{"compound": "cubic C (carbon)", "space_group": "Fd-3m, #227", "system": "+3% (110) biaxial strain", "method": "HSE06", "calculated bandgap [eV]": 5.39, "lab value": "unstrained C (diamond, Fd-3m): band gap = 5.33 eV (298 K)"}
{"compound": "trigonal Ga₃N₆Sc₂Y", "space_group": "P3m1, #156", "method": "HSEsol", "calculated bandgap [eV]": 1.73}
{"compound": "Al3PAs2", "space_group": "P3m1", "system": "at 3 GPa", "method": "LDA (VWN)", "calculated bandgap [eV]": 1.21}
{"compound": "tetragonal MgO₂Sn", "space_group": "P4/nmm, #129", "method": "LDA", "calculated bandgap [eV]": 1.49}